Simulation summary

Q: What does PET-OMat-S (machine-learned potential) give for Fe2Mn in #69 (ε_biax = +1.6% in the (010) plane)?
A: The energy difference ΔE with respect to the unstrained lattice is 5.349 meV per atom and the average in-plane normal stress (+ tensile, − compressive) is 4.515 GPa.

Task: estimate the BLYP result for Ge2ZrTiO6 in #225 (remark: without LO-TO splitting).
Answer: highest optical phonon frequency at Γ 831 cm-1

Task: estimate the PET-OMat-S (machine-learned potential) result for CrVTaC in #164.
Answer: mean atomic volume 12.7 A^3/atom

Q: What does r2SCAN meta-GGA give for ordered W0.5Mo0.5O3 in #35 (remark: doubtful)?
A: The hole effective mass (harmonic mean over directions) is 1.664 m₀.

Task: estimate the r2SCAN meta-GGA result for TiZrSr2O6 in #87.
Answer: heat of formation -3.51 eV/atom

Q: What does PW91 give for PbSO4 in Pmn21?
A: The m_e* is 0.79 m₀.

Q: What does GGA-PBE give for BaCaTi2O6 in P4/mmm (+1.5% biaxial strain in the (001) plane) (remark: doubtful)?
A: The hole effective mass (harmonic mean over directions) is 1.181 m₀.

Q: What does GGA-PBE give for Ga2NiSe4 in #121 (ε_biax = +0.5% in the (001) plane)?
A: The mean atomic volume is 24.5 A^3/atom.

Q: What does GGA-PBEsol give for VMgNaO4 in #63 (+1% axial strain in the [001] direction)?
A: The largest V–ligand distance in the first coordination shell is 1.750 Å and the average transverse strain is -0.232 %.

Q: What does r2SCAN meta-GGA give for Ga3PdSr in #63 (uniaxial ε_[100] = +3%, ε_⊥ = 0)?
A: The density of states N(E) averaged over approximately E_F ± 0.2 eV is 0.284 states/eV per atom, the energy difference ΔE with respect to the unstrained lattice is 5.970 meV per atom and the axial stress under uniaxial loading (tensile positive) is 3.112 GPa.

Task: estimate the SevenNet-0 (machine-learned potential) result for Mg2SnSiN4 in I-4.
Answer: heat of formation -0.77 eV/atom

Q: What does GGA-PBEsol give for Pb2MnSr in #139 (remark: not the ground state)?
A: The density of states N(E) averaged over approximately E_F ± 0.2 eV is 0.777 states/eV per atom, the electron spin polarization in an energy window around E_F is -13.68 % and the maximum spin magnetic moment on a single atom is 3.806 μ_B.

Q: What does GGA-PBEsol give for Ti3GeO8 in #8 (ε_biax = -3% in the (100) plane)?
A: The average in-plane normal stress (+ tensile, − compressive) is -8.535 GPa.

Task: estimate the GGA-PBEsol result for Ga7As6Sb in #119 (ε_biax = -0.8% in the (001) plane).
Answer: perpendicular strain ε_⊥ along the (001) normal 0.721 %

Task: estimate the GGA-PBE result for Ta2ScLuSe8 in #8 (ε_biax = -3% in the (010) plane).
Answer: cell parameter a 18.72 Å, length of lattice vector b 5.117 Å, unit cell dimension c 6.647 Å, mass density 6.338 g/cm3, average nearest-neighbor distance ⟨d_NN⟩ 2.520 Å and shortest bond length from Se to its first coordination sphere 2.348 Å

Q: What does LAK give for VNbO5 in #8 (ε_biax = -1.5% in the (001) plane) (remark: doubtful)?
A: The hole effective mass (harmonic mean over directions) is 2.349 m₀.